First-principles data

r²SCAN gives CaNiGa (space group P4/nmm) a B0 of 53 GPa. HSE06+D3 predicts that AtCl31Re8Se8Te8 (space group P1, #1) has a ρ of 4.92 g/cm³ and a formation energy ΔEcp relative to the most competing phases of 3 meV/atom. HSE predicts that AuCu11O16RbSr3 (space group Cm, #8) has a computed minimum direct band gap of 2.85 eV, a ρ of 5.42 g/cm³ and a formation energy ΔEcp relative to the most competing phases of 31 meV/atom. HSE predicts that Ba6Lu2Al4O15 (space group P2/c) has a computed minimum direct band gap of 5.47 eV and a computed energy gap including spin-orbit interaction of 5.46 eV. r²SCAN+U+rVV10 gives the (0 0 1) surface plane of Fe2N4O13 (space group C2, #5) a surface energy per unit area of 0.2 J/m^2. r²SCAN predicts that a neutral nickel monovacancy (v_Ni) in NiPt3VW (space group Pmm2, #25) (in the nickel-rich limit) has an E_form of 1.7 eV. r²SCAN gives Sc9Si12Ti11 (space group P-62m, #189) a maximum local magnetic moment of 0.68 Bohr magnetons, a magnetisation μ0M of 0.15 T, a modulus of the electron spin polarization P(EF) of 15 % and an E(lowest non-FM order) − E(FM) of 11 meV per magnetic atom. r²SCAN predicts that Ta3Ir12As2 (space group C222) has a G-modulus of 160 GPa and a modulus of elasticity of 407 GPa. HSE gives BCuN8Si4Zn2 (space group Pmn2_1, #31) a computed bandgap energy of 3.9 eV. r²SCAN gives CoSiZr (space group Pnma, #62) a B0 of 165 GPa. r²SCAN+rVV10 predicts that Ca(SCN)2 (space group C2/c) has a net magnetic moment μ of 0.0 μ_B/atom. HSE predicts that CaMgSeTe (space group P6_3mc, #186) has a computed minimum direct band gap of 2.70 eV and a computed energy gap including spin-orbit interaction of 2.23 eV. r²SCAN predicts that the (0 1 0) surface plane of Ba2N3Ta (space group C2/c, #15) has a surface energy per unit area of 0.5 J/m^2. r²SCAN+rVV10 gives the (1 0 0) surface plane of rock salt CaO (space group Fm-3m, #225) a surface energy per unit area of 0.9 J/m^2. Experimentally, CaO (Fm-3m) has a mean surface energy of 1.37 J/m² (296 K, surface enthalpy from heat of dissolution of powder, heat of solution calorimetry). r²SCAN+rVV10 gives NaLuTe2 (space group R-3m) a G-modulus of 24 GPa and a modulus of elasticity of 58 GPa. r²SCAN predicts that Ba2FNO3PRb (space group P2_1/c, #14) has a net magnetic moment μ of 0.0 μ_B/atom. r²SCAN+rVV10 predicts that Zn2InAl3Se8 (space group C2) has a G-modulus of 26 GPa and a modulus of elasticity of 65 GPa. HSE predicts that BiZnInOF6 (space group P21/c) has a computed minimum direct band gap of 3.49 eV and a computed energy gap including spin-orbit interaction of 3.43 eV. r²SCAN predicts that Ni2Pt2H (space group R-3m) has a B0 of 238 GPa. r²SCAN+U+rVV10 gives Ag2C2MnO6 (space group R-3, #148) a volume per atom of 11 Å^3/atom. r²SCAN predicts that the (3 0 1) surface plane of BiIn8 (space group I4/mmm, #139) (remark: on (301), nearest to In) has an energy of dissociatively adsorbed CO2 with adjacent fragments, using the r²SCAN functional of 0.68 eV. HSE gives CSi (space group R3m, #160) a computed minimum direct band gap of 4.18 eV. Experimentally, CSi (3C, F-43m) has a smallest direct gap of 6.0 eV (298 K). r²SCAN gives LaRu4Si4Y (space group P4/nmm, #129) a G-modulus of 83 GPa and a modulus of elasticity of 207 GPa. r²SCAN predicts that the (1 0 0) surface plane of NOZr4 (space group I4_1md, #109) has a surface energy per unit area of 2.1 J/m^2.